ordered AlAs₀.₂₅Sb₀.₇₅ (P4̄m2, #115), [100] axis strained uniaxially by +1% by PET-MAD-S 1.6 (machine-learned potential) => E(ε) − E(0) 0.661 meV/atom, uniaxial normal stress (compression negative) 0.777 GPa
Pb₂Au₂LiNaTe₄ (P2, #3), uniaxial strain ∥ [100]: -3%, transverse dimensions constant by PBEsol => E(ε) − E(0) 3.620 meV/atom, uniaxial normal stress (compression negative) -1.325 GPa
BaGeAs₂O₈ (C2/m, #12), (001) in-plane biaxial strain of -1% by HSE06 => calculated minimum vertical band gap 5.216 eV
L10 titanium aluminide by optB88-vdW => average volume per atom 16.3 A^3/atom
Ta3Ru (Fm-3m) by r2SCAN => DOS near E_F (about ±0.2 eV) 0.592 states/eV per atom, mean Fermi velocity ⟨v_F⟩ 5.192 10⁵ m/s, directionally averaged bare plasma frequency 5.779 eV, directionally averaged resistivity–mean free path product 10.23 10⁻¹⁶ Ω m²
NiAs-type magnesium selenide (P6₃/mmc, #194), (0001) in-plane biaxial strain of +3% by PBEsol => average volume per atom 21.2 A^3/atom
SnAuCu (F4̄3m, #216) by PBEsol => heat of formation -0.01 eV/atom
Ir₂Si (Fm3̄m, #225) by SCAN => DOS near E_F (about ±0.2 eV) 0.774 states/eV per atom, mean Fermi velocity ⟨v_F⟩ 7.154 10⁵ m/s
Hg₃Cd₂S₃Se₂ (Imm2, #44) by r2SCAN => maximum first-shell bond length around mercury 2.663 Å
Ru₃Zr₅ (P4/mmm, #123), [110] axis strained uniaxially by -2.25% by PBEsol => DOS near E_F (about ±0.2 eV) 0.696 states/eV per atom, E(ε) − E(0) 4.593 meV/atom, uniaxial normal stress (compression negative) -3.589 GPa
In₅CuCa (P4/mmm, #123) by HSE06 (remark: doubtful: it includes the strain energy of another functional's geometry) => heat of formation -0.21 eV/atom
Cs₂SI₂Cl₂Br₂ (Fmmm, #69) by r2SCAN => average volume per atom 35.8 A^3/atom